Task: estimate the transition-state theory on optB88-vdW//r²SCAN+rVV10 result for bis(ethylcyclopentadienyl)ruthenium adsorbed on a full inhibitor layer of pyridine (bound by pyridine → C5H4N* + ½ H2; 4.7 per nm²), less one molecule per cell, on clean Cu(111) (1.48 nm² of surface per supercell) (remark: not checked against measurements; with estimated vibrations).
Answer: Arrhenius desorption activation energy of the intact molecule at 250 °C 1.01 eV, log10 of the rate constant for non-dissociative desorption in s⁻¹ at 150 °C 6.2, log10 of the rate constant for non-dissociative desorption in s⁻¹ at 250 °C 8.5 and log10 of the rate constant for non-dissociative desorption in s⁻¹ at 350 °C 10.1

Task: estimate the HSE06 on r²SCAN geometries result for an O atom (bonded to 3 Ga; 2.68 Å from the defect) at an O vacancy (charge +2; the missing O was bonded to 3 Ga; nearest metals Ga at 2.4 Å, Ga at 2.5 Å, Ga at 2.6 Å, Ga at 3.5 Å and Ga at 3.5 Å) in a-Ga2O3 (remark: such values missed their lab check; a learned potential made the glass; includes a lasting rearrangement of the glass; the sign means little, as η is near 1).
Answer: electric quadrupole coupling constant C_Q of the O-17 nucleus -5.79 MHz

Q: What does r2SCAN give for an O vacancy with added H and F near the interface of amorphous Al2O3 on amorphous InGaZnO4 (6.4 Å from interface 1 on the amorphous InGaZnO4 side) (remark: one site in one model; the defect moves or rebonds away from this site; a lower structure may be missing; not checked against measurements)?
A: The defect passivation energy versus isolated H2 and F2 molecules, negative if exothermic, E_F at mid-gap of amorphous InGaZnO4 is -3.83 eV and the passivation reaction energy (negative if exothermic) from HF (Fermi level at mid-gap of amorphous InGaZnO4) is -1.01 eV.

Q: What does LAK on r²SCAN geometries give for a Ga atom (bonded to 4 O; 3.48 Å from the defect) at an O vacancy (charge +2; the missing O was bonded to 1 In and 2 Ga; nearest metals Ga at 2.3 Å, Ga at 2.4 Å, In at 2.4 Å, Ga at 3.1 Å and Ga at 3.1 Å) in amorphous indium gallium oxide with an atomic In:Ga ratio of 2:1 (remark: such values missed their lab check; a learned potential made the glass; the structure isn't a minimum in HSE06; includes a lasting rearrangement of the glass)?
A: The ⁷¹Ga quadrupole coupling constant (C_Q) is 18.5 MHz.

Task: estimate the LAK on r²SCAN geometries result for an H atom (neighbours In at 1.76 Å (which has 4 O); nearest O at 2.41 and 2.54 Å) at an O vacancy holding two H (charge 0; as two H on metals; the missing O was bonded to 1 In, 1 Ga and 2 Zn; nearest metals Ga at 1.9 Å, Zn at 2.2 Å, In at 2.4 Å, Zn at 2.5 Å and Ga at 3.5 Å) in amorphous InGaZnO4 (cooled at 3 K/ps) (remark: such values missed their lab check, which had only other elements; a learned potential made the glass).
Answer: C_Q (e²qQ/h) of ²H 0.057 MHz and quadrupolar asymmetry parameter η_Q 0.07

Task: estimate the r²SCAN + transition-state theory with a kT/h prefactor result for a near-interface Si dangling bond with three O back-bonds at SiO2/Si-strained Si0.5Ge0.5(001) (3.6 Å into the amorphous SiO2 from interface 2, total charge 0, reaction: Si• + HF → Si-F + H) (remark: one path at one site in one model; the released atom ends up bonded, not free; more than one step, with one saddle converged; not checked against measurements).
Answer: log10 k_f (k_f in s⁻¹, ZPE-corrected) at 125 °C 2.6 and log10 k_f (k_f in s⁻¹, ZPE-corrected) at 400 °C 7.0

Q: What does r2SCAN give for an O atom (bonded to 4 In; 2.96 Å from the defect) at interstitial H (charge -1; as a hydroxyl; nearest metals In at 2.7 Å, In at 2.7 Å, In at 2.8 Å, In at 3.0 Å and In at 3.1 Å) in amorphous In2O3 (remark: such values missed their lab check; a learned potential made the glass; it may ionize in a larger cell; metals trap two of the electrons, and in HSE06 such forms are almost never as stable as charge +1)?
A: The electric quadrupole coupling constant C_Q of the O-17 nucleus is 1.62 MHz and the quadrupolar asymmetry parameter η_Q is 0.85.

Q: What does detailed balance with unit sticking on RPBE//rev-vdW-DF2 give for adsorbed CH3 on Ru(10-15) (remark: the same calculation in rev-vdW-DF2 missed its lab check on binding energies)?
A: The base-10 logarithm of the desorption rate constant in s⁻¹ at 200 °C is -5.5, the base-10 logarithm of the desorption rate constant in s⁻¹ at 300 °C is -1.7 and the base-10 logarithm of the desorption rate constant in s⁻¹ at 400 °C is 0.9.

Q: What does ωB97M-V//ωB97X-D3(BJ) give for the gas-phase dissociation MoCp2 → MoCp + Cp (remark: not checked against measurements)?
A: The bond dissociation energy (BDE) at 0 K is 5.43 eV.

Task: estimate the r²SCAN on HSE06 geometries result for the oxygen self-interstitial paired with carbon replacing silicon in α-quartz silicon dioxide (P3_221, no. 154) (charge +1, spin 1/2, about C1 symmetry, nucleus: Si with 4 O at 1.61 to 1.62 Å, 2.97 Å from the atom with the most spin) (remark: the isotropic part lacks core polarization).
Answer: ²⁹Si Fermi contact term 0.25 MHz and anisotropic HF interaction constant b for ²⁹Si (defined by A∥ = a + 2b) -0.48 MHz

Task: estimate the rev-vdW-DF2//r²SCAN+rVV10 result for the ligand transfer F* + Hhfac → hfac* + HF, which hands hfac to a top Al atom (originally bonded to 3 O and 3 F) on fluorine-passivated α-Al2O3(0001) with 15.3 fluorine atoms per nm² (periodic surface cell, 1.37 nm² in area) (remark: not checked against measurements; the ligand ends on another atom).
Answer: overall reaction energy, separated reactants to separated products 1.90 eV

Task: estimate the PBEsol result for the (120) twin boundary in monoclinic HfO2 (remark: from thin grains and few k-points, so it can be tenths of an eV off; a lower structure may exist).
Answer: calculated band-gap energy 4.00 eV

Task: estimate the rev-vdW-DF2 result for CH2 on clean W(110) (intact molecule, surface coverage 0.88 nm^-2) (remark: the same calculation in r2SCAN+rVV10 missed its lab check).
Answer: adsorbate binding energy E_b (more negative = stronger binding) -5.08 eV

Q: What does r²SCAN+rVV10 give for a surface Ti atom (bonded to H and 8 Si, and to C and Pt of the adsorbate; level with the adsorbate-free surface's top heavy atom) beside reacted Pt(MeCp)Me3 (split into C3H9Pt (on Si and Ti) and C6H7 (on Ti)) on bare C54-TiSi2(001) (coverage 0.64 per nm²) (remark: the thin slab distorts; the surface is metastable, as it has a lower form; other products may be lower)?
A: The d_Ti-H is 2.00 Å, the minimum bond distance r_min(Ti–Si) is 2.56 Å, the distance from Ti to its farthest bonded Si neighbor is 2.96 Å, the Ti–C bond length to the adsorbate is 2.34 Å and the Ti–Pt bond length to the adsorbate is 2.94 Å.

Task: estimate the a collision-limit estimate on CCSD(T)//PBE0-D3(BJ) with Lindemann falloff result for the gas-phase reaction Si(CH3)3(N(CH3)2) → Si(CH3)3(NCH3) + CH3 (remark: not checked against measurements).
Answer: decadic logarithm of the maximum rate coefficient in s⁻¹ at 300 °C in 100 Pa of N2 -12.3

Task: estimate the PBEsol on r²SCAN geometries result for dissolved Si in CuAl2 (I4/mcm) (rich limits set by the pure elements or spontaneous vacancies, ignoring other compounds) (remark: the same calculation in r2SCAN missed its lab check; this route is in doubt).
Answer: Q (V_Al mechanism, equilibrium, Cu-rich, from the most stable site) 2.05 eV and Al-rich equilibrium activation enthalpy of diffusion via V_Al, with its most stable site as the zero of energy 2.40 eV

Q: What does r²SCAN on r²SCAN+rVV10 geometries give for a surface N atom (bonded to 2 Si, and to C of the adsorbate; 2.5 Å below the adsorbate-free surface's top heavy atom) beside reacted C2H4 (inserted into a surface Si-N bond) on amorphous Si3N4 (NH2: 4.3 nm⁻², NH: 4.3 nm⁻²) (0.86 nm⁻² coverage) (remark: one small patch, and a learned potential made the glass; the surface is metastable, as it has a lower form; other products may be lower)?
A: The ground-state Bader charge of N is -1.91 e and the Bader charge on core-ionised N, counting the hole's positive charge is -1.52 e.

Q: What does optB88-vdW//rev-vdW-DF2 give for AlH(N(CH3)3)* dissociation to Al(N(CH3)3)* and H* on the Ni(111) surface (remark: this method puts whole depositions too far uphill)?
A: The surface reaction energy ΔE, each adsorbate in its own cell is -0.25 eV.

Task: estimate the PBE0-D3(BJ) result for the gas-phase reaction Si(NMe2)(OiPr)3 → Si(OiPr)3 + NMe2 (remark: not checked against measurements).
Answer: bond dissociation enthalpy (BDE) at 298 K 409.7 kJ/mol and reaction entropy ΔS_r (298 K, 1 bar) 208 J/(mol K)

Task: estimate the ωB97M-V//ωB97X-D3(BJ) result for gaseous CoMe(CO)2 (name: dicarbonyl(methyl)cobalt) (remark: spin-contaminated).
Answer: Co 3d contribution to the orbital occupied by the extra electron at the optimized anion geometry 88 %, Co 4s contribution to the orbital occupied by the extra electron at the optimized anion geometry 10 % and r_rms (added-electron orbital, anion at its optimized geometry) 1.0 Å

Q: What does RPBE//rev-vdW-DF2 give for CCCC* → 2 C2* on Al/Ni-terminated NiAl(110)?
A: The reaction barrier measured from the adsorbed reactant is 0.80 eV.

Task: estimate the HSE06-D3(BJ)//r²SCAN+rVV10 result for the etch step (*Si)SiF3 + *Si-F → *Si + *Si + SiF4(g) (SiF4 leaving, with a neighbour's F; once the site has reacted with 2 F2) on Si(111) terminated with one F per outermost Si atom (periodic surface cell, 1.15 nm² in area) (remark: not checked against measurements; an adsorbed atom starts beneath the surface).
Answer: ΔE_rxn (to adsorbed products) -0.48 eV

Task: estimate the transition-state theory on r²SCAN+rVV10 result for one H2 molecule in AlN (amorphous) (at the diffusion-path bottleneck for a single cell, surrounding ring of 3 Al and 3 N, nearest atom of the undisturbed glass 1.78 Å from the centre, closest gas–glass pair H–Al at 1.76 Å) (remark: not checked against measurements; a learned potential made the glass; for the intact gas, which may also react with the glass; uncertain by an order of magnitude or more; a real film may be far more permeable).
Answer: base-10 logarithm of the gas permeability of that cell in mol/(m·s·Pa) at 25 °C in the dilute limit -82.5, base-10 logarithm of the gas permeability of that cell in mol/(m·s·Pa) at 200 °C in the dilute limit -57.1 and base-10 logarithm of the gas permeability of that cell in mol/(m·s·Pa) at 400 °C in the dilute limit -44.3

Task: estimate the r²SCAN+rVV10//rev-vdW-DF2 result for SiHF3_ads → SiF3_ads + H_ads on silicon-terminated Mo5Si3(110) (remark: not checked against measurements).
Answer: surface reaction energy ΔE, each adsorbate in its own cell -1.19 eV

Task: estimate the r²SCAN with HSE06 band edges result for bismuth replacing yttrium in cubic yttria (Ia-3, no. 206) (Wyckoff 8a site, 6-fold coordinated by O, mean neighbour distance 2.28 Å) (remark: spin-orbit coupling matters here, and is left out; the host's gap may be too narrow).
Answer: (+2/0) thermodynamic transition level above the valence band edge 1.75 eV, (+2/0) thermodynamic transition level below the conduction band edge 3.91 eV, (0/−2) thermodynamic transition level above the valence band edge 4.74 eV and (0/−2) thermodynamic transition level below the conduction band edge 0.91 eV

Task: estimate the HSE06 (partly with r²SCAN force constants) + T-matrix and Boltzmann transport result for arsenic replacing boron in zinc-blende boron phosphide (F-43m, no. 216) (neutral charge state, defect density 1×10²⁰ cm⁻³) (remark: the same calculation in r2SCAN missed its lab check; rough, as its electronic state depends on the k-points; the force constants are rough).
Answer: average phonon-defect scattering rate at 1.5 THz due to the mass difference only 0.16 ns⁻¹, average phonon-defect scattering rate at 2 THz due to the mass difference only 0.57 ns⁻¹, average phonon-defect scattering rate at 3 THz due to the mass difference only 4.2 ns⁻¹, average phonon-defect scattering rate at 4 THz due to the mass difference only 26 ns⁻¹, average phonon-defect scattering rate at 6 THz due to the mass difference only 250 ns⁻¹ and average phonon-defect scattering rate at 8 THz due to the mass difference only 84 ns⁻¹

Task: estimate the r²SCAN+rVV10 on rescaled rev-vdW-DF2 geometries result for P in place of one Si atom in the top plane of the Si-terminated MnP-type RhSi(011) surface (crystal axes b, a, c in order of increasing length) (remark: the same calculation in rev-vdW-DF2 missed its lab check on pure metals).
Answer: substitution energy E_sub with PH3 gas minus 3/2 H2 as the P reservoir and solid Si as the Si reservoir -0.25 eV and energy of the impurity at this site relative to the same kind of site 4.2 Å deep (negative means more stable here) -0.22 eV

Task: estimate the harmonic transition-state theory on r²SCAN+rVV10//rev-vdW-DF2 result for the reaction Ir(acac)* → Ir(CH3C(O)CC(CH3)O)* + H* on Ir(211) (acac: acetylacetonate) (remark: the same calculation in rev-vdW-DF2 missed its lab check on barriers).
Answer: log10(k_f/s⁻¹) at 200 °C 5.9, log10(k_f/s⁻¹) at 300 °C 7.3, log10(k_f/s⁻¹) at 400 °C 8.2 and lg(k_rev/s⁻¹) at 300 °C, site-normalised, unit coverages 2.4

Q: What does transition-state theory on PBEsol give for Ru/Mo(100) (single adatom) (remark: the same calculation in r2SCAN+rVV10 missed its lab check on barriers; a lower route may have been missed; a lower site may have been missed)?
A: The hopping rate per path in the easiest direction at 25 °C is 7.9e-11 s⁻¹, the hopping rate per path in the easiest direction at 100 °C is 2.5e-06 s⁻¹, the hopping rate per path in the easiest direction at 250 °C is 0.34 s⁻¹ and the hopping rate per path in the easiest direction at 400 °C is 230 s⁻¹.

Task: estimate the one-shot HSE06 on r²SCAN+rVV10 orbitals and geometries result for a freestanding Hf0.5Zr0.5O2 membrane with (001) faces and 6 cation layers, derived from the polar oIII polymorph (Pca2_1) (polar c axis, alternating Hf and Zr planes, 1 HCl adsorbed on each surface per 26 Å² cell, surfaces labeled by the as-cut polarization) (remark: not checked against measurements; the film left that phase as it relaxed, and what it became depends on the search; sensitive to the arrangement of H; the k-mesh can miss a band edge).
Answer: surface ionization energy at the positive end of the polarization 9.05 eV, ionisation potential at the negatively polarised face 9.04 eV, E_vac − E_CBM at the positive polar face 3.84 eV, electron affinity (EA) on the face with negative polarisation charge 3.84 eV and calculated band gap E_g (counting any surface states) 5.21 eV

Task: estimate the r²SCAN+rVV10 result for orthorhombic antipolar Hf0.5Zr0.5O2 (space group No. 61, Pbca) containing gadolinium on 6.25% of its cation sites and charge-balancing oxygen vacancies on 1.56% of its O sites (polar-phase (001) in-plane lattice, ε_∥ = -3%, this phase in its lowest-energy epitaxial orientation, single quasirandom Hf15Zr15Gd2O63 supercell).
Answer: average effective coordination number of O 3.4 and average bond length of O 2.136 Å

Task: estimate the r2SCAN result for an O atom (bonded to 1 In and 2 Ga; 2.89 Å from the defect) at an O vacancy holding one H (charge -1; as H on metal; the missing O was bonded to 3 Ga; nearest metals Ga at 1.8 Å, Ga at 1.9 Å, Ga at 2.2 Å, Ga at 3.3 Å and Ga at 3.9 Å) in amorphous indium gallium oxide with an atomic In:Ga ratio of 1:5 (remark: not checked against measurements; a learned potential made the glass; metals trap two of the electrons, and in HSE06 such forms are almost never as stable as charge +1; without the cell's charged background, about 0.2 eV higher per unit of positive charge; with the core hole its sign may differ).
Answer: initial-state oxygen 1s core-electron binding energy minus its mean value in the film without defects 0.10 eV and initial-state oxygen 1s core-electron binding energy minus that of the same atom without the defect 0.18 eV